Within r²SCAN shifted to the HSE06 gap, HNa₂PZn (space group P2₁/m) is found to have a calculated onset above band gap of 0.50 eV, an onset of direct absorption at 10 per μm of 3.34 eV, a direct absorption at 589 nm of 0.00 per μm and an efficiency of an ideal solar cell 0.5 μm thick by direct absorption of 7.8 %.
AgBiSnTe₃ (space group P2₁/m) was studied in r²SCAN shifted to the HSE06 gap with spin–orbit coupling, where its calculated onset above band gap equals 0.23 eV, its onset of direct absorption at 10 per μm equals 0.91 eV, its direct absorption at 589 nm equals 72 per μm and its efficiency of an ideal solar cell 0.5 μm thick by direct absorption equals 17.1 %.
Li₆Ni₂O₇ (space group P1̄) was studied in r²SCAN+U shifted to the HSE06 gap, where its calculated onset above band gap equals 0.06 eV, its onset of direct absorption at 10 per μm equals 2.19 eV, its direct absorption at 589 nm equals 1.6 per μm and its efficiency of an ideal solar cell 0.5 μm thick by direct absorption equals 19.9 %.
BaO₃Sn₂ (space group Cmcm) was studied in r²SCAN shifted to the HSE06 gap, where its calculated onset above band gap equals 0.19 eV, its onset of direct absorption at 10 per μm equals 2.65 eV, its direct absorption at 589 nm equals 4.2 per μm and its efficiency of an ideal solar cell 0.5 μm thick by direct absorption equals 25.9 %.
CaCuLaS₂Se (space group Cmcm) was studied in r²SCAN shifted to the HSE06 gap, where its calculated onset above band gap equals 0.45 eV, its onset of direct absorption at 10 per μm equals 3.61 eV, its direct absorption at 589 nm equals 0.00 per μm and its efficiency of an ideal solar cell 0.5 μm thick by direct absorption equals 9.0 %.
Within r²SCAN+rVV10 shifted to the HSE06 gap, Cs₂Pm₂PuS₆ (space group C2/m) (remark: 4f levels left out) is found to have a calculated onset above band gap of 0.34 eV, an onset of direct absorption at 10 per μm of 3.13 eV, a direct absorption at 589 nm of 0.00 per μm and an efficiency of an ideal solar cell 0.5 μm thick by direct absorption of 12.4 %.
MnO₄Sb (space group Pnc2) was studied in r²SCAN+U shifted to the HSE06 gap, where its calculated onset above band gap equals 0.42 eV, its onset of direct absorption at 10 per μm equals 3.08 eV, its direct absorption at 589 nm equals 0.30 per μm and its efficiency of an ideal solar cell 0.5 μm thick by direct absorption equals 17.0 %.
AgO₆Yb₃ (space group P1̄) was studied in r²SCAN shifted to the HSE06 gap, where its calculated onset above band gap equals 0.00 eV, its onset of direct absorption at 10 per μm equals 2.70 eV, its direct absorption at 589 nm equals 0.00 per μm and its efficiency of an ideal solar cell 0.5 μm thick by direct absorption equals 18.7 %.
Within r²SCAN+rVV10 shifted to the HSE06 gap, BiI₄Li (space group P2/m) is found to have a calculated onset above band gap of 0.34 eV, an onset of direct absorption at 10 per μm of 3.12 eV, a direct absorption at 589 nm of 0.00 per μm and an efficiency of an ideal solar cell 0.5 μm thick by direct absorption of 6.8 %.
Within r²SCAN shifted to the HSE06 gap, CuScSe₂ (space group Pnma) is found to have a calculated onset above band gap of 0.36 eV, an onset of direct absorption at 10 per μm of 2.41 eV, a direct absorption at 589 nm of 0.45 per μm and an efficiency of an ideal solar cell 0.5 μm thick by direct absorption of 16.2 %.
Within r²SCAN+rVV10 shifted to the HSE06 gap, BaMnSe₄Sn₂ (space group Cmcm) is found to have a calculated onset above band gap of 0.24 eV, an onset of direct absorption at 10 per μm of 1.78 eV, a direct absorption at 589 nm of 16 per μm and an efficiency of an ideal solar cell 0.5 μm thick by direct absorption of 24.7 %.
Li₄O₄Rh (space group P1̄) was studied in r²SCAN shifted to the HSE06 gap, where its calculated onset above band gap equals 0.14 eV, its onset of direct absorption at 10 per μm equals 1.81 eV and its efficiency of an ideal solar cell 0.5 μm thick by direct absorption equals 21.5 %.
KNaS₃ (space group Cmc2₁) was studied in r²SCAN+rVV10 shifted to the HSE06 gap, where its calculated onset above band gap equals 0.13 eV, its onset of direct absorption at 10 per μm equals 3.29 eV, its direct absorption at 589 nm equals 0.00 per μm and its efficiency of an ideal solar cell 0.5 μm thick by direct absorption equals 12.0 %.
Within r²SCAN+U shifted to the HSE06 gap, MgV4O8 (space group C2) is found to have a calculated onset above band gap of 0.13 eV, an onset of direct absorption at 10 per μm of 2.18 eV, a direct absorption at 589 nm of 2.0 per μm and an efficiency of an ideal solar cell 0.5 μm thick by direct absorption of 19.2 %.
Ag2TeO5 (space group Cc) was studied in r²SCAN shifted to the HSE06 gap, where its calculated onset above band gap equals 0.01 eV, its onset of direct absorption at 10 per μm equals 1.47 eV, its direct absorption at 589 nm equals 22 per μm and its efficiency of an ideal solar cell 0.5 μm thick by direct absorption equals 32.5 %.
Within r²SCAN shifted to the HSE06 gap, BaAg2PbF8 (space group I-4) is found to have a calculated onset above band gap of 0.10 eV, an onset of direct absorption at 10 per μm of 2.79 eV, a direct absorption at 589 nm of 1.1 per μm and an efficiency of an ideal solar cell 0.5 μm thick by direct absorption of 19.5 %.
LiO₆RuU (space group P3̄1c) was studied in r²SCAN shifted to the HSE06 gap, where its calculated onset above band gap equals 0.22 eV, its onset of direct absorption at 10 per μm equals 2.54 eV, its direct absorption at 589 nm equals 0.00 per μm and its efficiency of an ideal solar cell 0.5 μm thick by direct absorption equals 12.2 %.
Ba6N3IBr2 (space group P-3m1) was studied in r²SCAN+rVV10 shifted to the HSE06 gap, where its calculated onset above band gap equals 0.52 eV, its onset of direct absorption at 10 per μm equals 2.96 eV, its direct absorption at 589 nm equals 0.18 per μm and its efficiency of an ideal solar cell 0.5 μm thick by direct absorption equals 12.8 %.
Within r²SCAN+rVV10 shifted to the HSE06 gap, C₇H₉N₃O₄ (space group P1̄) is found to have a calculated onset above band gap of 0.17 eV, an onset of direct absorption at 10 per μm of 3.02 eV, a direct absorption at 589 nm of 0.00 per μm and an efficiency of an ideal solar cell 0.5 μm thick by direct absorption of 4.1 %.
AsGa₃S₃ (space group Cm) was studied in r²SCAN shifted to the HSE06 gap, where its calculated onset above band gap equals 0.74 eV, its onset of direct absorption at 10 per μm equals 3.50 eV, its direct absorption at 589 nm equals 0.81 per μm and its efficiency of an ideal solar cell 0.5 μm thick by direct absorption equals 14.3 %.
HoSe₂Tl (space group R3̄m) was studied in r²SCAN+rVV10 shifted to the HSE06 gap (remark: 4f levels left out), where its calculated onset above band gap equals 1.16 eV, its onset of direct absorption at 10 per μm equals 3.33 eV, its direct absorption at 589 nm equals 0.00 per μm and its efficiency of an ideal solar cell 0.5 μm thick by direct absorption equals 4.0 %.
F₆K₂NaPb (space group P2₁/c) was studied in r²SCAN shifted to the HSE06 gap, where its calculated onset above band gap equals 0.24 eV, its onset of direct absorption at 10 per μm equals 1.55 eV, its direct absorption at 589 nm equals 0.00 per μm and its efficiency of an ideal solar cell 0.5 μm thick by direct absorption equals 5.1 %.
CuGaSe₄Sn (space group I4̄) was studied in r²SCAN+rVV10 shifted to the HSE06 gap, where its calculated onset above band gap equals 0.03 eV, its onset of direct absorption at 10 per μm equals 2.15 eV, its direct absorption at 589 nm equals 8.9 per μm and its efficiency of an ideal solar cell 0.5 μm thick by direct absorption equals 31.8 %.
Within r²SCAN+U shifted to the HSE06 gap, Mo₂O₄Zn (space group P1̄) is found to have a calculated onset above band gap of 0.06 eV, an onset of direct absorption at 10 per μm of 1.45 eV, a direct absorption at 589 nm of 28 per μm and an efficiency of an ideal solar cell 0.5 μm thick by direct absorption of 30.6 %.
Within r²SCAN+rVV10 shifted to the HSE06 gap, Cl₆LiRuTl (space group P312) is found to have a calculated onset above band gap of 0.03 eV, an onset of direct absorption at 10 per μm of 1.51 eV, a direct absorption at 589 nm of 16 per μm and an efficiency of an ideal solar cell 0.5 μm thick by direct absorption of 25.7 %.
RaLaCo2O5 (space group C2/m) was studied in r²SCAN+U shifted to the HSE06 gap, where its calculated onset above band gap equals 0.52 eV, its onset of direct absorption at 10 per μm equals 2.97 eV, its direct absorption at 589 nm equals 0.00 per μm and its efficiency of an ideal solar cell 0.5 μm thick by direct absorption equals 6.0 %.
Bi₂CaSr₂ (space group P3̄m1) was studied in r²SCAN+rVV10 shifted to the HSE06 gap, where its calculated onset above band gap equals 0.68 eV, its onset of direct absorption at 10 per μm equals 1.75 eV, its direct absorption at 589 nm equals 22 per μm and its efficiency of an ideal solar cell 0.5 μm thick by direct absorption equals 11.5 %.
Within r²SCAN+rVV10 shifted to the HSE06 gap, RbAgRuCl6 (space group C2) is found to have a calculated onset above band gap of 0.05 eV, an onset of direct absorption at 10 per μm of 1.60 eV, a direct absorption at 589 nm of 4.4 per μm and an efficiency of an ideal solar cell 0.5 μm thick by direct absorption of 30.9 %.
Within r²SCAN shifted to the HSE06 gap, CdIrO₆Te (space group P3̄1c) is found to have a calculated onset above band gap of 0.05 eV, an onset of direct absorption at 10 per μm of 1.65 eV and an efficiency of an ideal solar cell 0.5 μm thick by direct absorption of 25.5 %.
Within r²SCAN+rVV10 shifted to the HSE06 gap, CdGa2SnAs4 (space group I-42m) is found to have a calculated onset above band gap of 0.10 eV, an onset of direct absorption at 10 per μm of 2.00 eV, a direct absorption at 589 nm of 13 per μm and an efficiency of an ideal solar cell 0.5 μm thick by direct absorption of 18.8 %.
Within r²SCAN+rVV10 shifted to the HSE06 gap, AsRbSe₃ (space group P2₁) is found to have a calculated onset above band gap of 0.03 eV, an onset of direct absorption at 10 per μm of 2.34 eV, a direct absorption at 589 nm of 3.4 per μm and an efficiency of an ideal solar cell 0.5 μm thick by direct absorption of 22.8 %.
Within r²SCAN+rVV10 shifted to the HSE06 gap, Ag₃Bi₂K₂Rb (space group R3̄m) is found to have a calculated onset above band gap of 0.04 eV, an onset of direct absorption at 10 per μm of 2.06 eV, a direct absorption at 589 nm of 17 per μm and an efficiency of an ideal solar cell 0.5 μm thick by direct absorption of 30.5 %.